Formula & Space group & Theory & Result \\
\hline
Cs2ZnSnTe4 & I-42m & DFT (r2SCAN) & volume 39 Å³ per atom \\
silver hafnium telluride (Ag$_{2}$HfTe$_{3}$) & C2/m & r²SCAN+rVV10 & magnetic moment 0.0 μB per atom \\
lithium germanide (LiGe$_{2}$) & F-43m & DFT (r2SCAN) & magnetic moment 0.0 μB per atom \\
rubidium silver antimonide (Rb$_{2}$AgSb) & Cmcm & hybrid DFT (HSE06) & calculated least direct gap 1.85 eV \\